DFT results

HSE06 on r2SCAN geometries gives an O atom (bonded to 2 In and 1 Zn; 3.01 Å from the defect) at an O vacancy (charge 0; the missing O was bonded to 3 In; nearest metals In at 1.9 Å, In at 1.9 Å, In at 2.5 Å, In at 3.0 Å and Ga at 3.4 Å) in amorphous In-Ga-Zn oxide (In:Ga:Zn = 3:2:1) (remark: such values missed their lab check; a learned potential made the glass) a C_Q(¹⁷O) of 4.65 MHz.
DFT-r2SCAN gives an O atom (of a hydroxyl; neighbours Ga at 1.88 Å (which has 5 O), Ga at 1.88 Å (5 O); H at 0.977 Å; 0.98 Å from the defect) at interstitial H (charge -1; as a hydroxyl; nearest metals Ga at 2.4 Å, Ga at 2.4 Å, Ga at 2.5 Å, In at 2.6 Å and Ga at 3.1 Å) in a-In-Ga-O (cation ratio In:Ga = 1:2) (remark: such values missed their lab check; a learned potential made the glass; metals trap two of the electrons, and in HSE06 such forms are almost never as stable as charge +1; includes a lasting rearrangement of the glass) a C_Q(¹⁷O) of 6.86 MHz and an asymmetry parameter η of the electric field gradient tensor of 0.78.
r2SCAN with semicore states gives an O atom (bonded to 2 In, 1 Ga and 1 Zn at 1.94 to 2.16 Å) in amorphous phase of In-Ga-Zn-O with 1:4:1 cation stoichiometry (defect-free, quenched sample 4) (remark: such values missed their lab check; a learned potential made the glass) a C_Q(¹⁷O) of 2.00 MHz.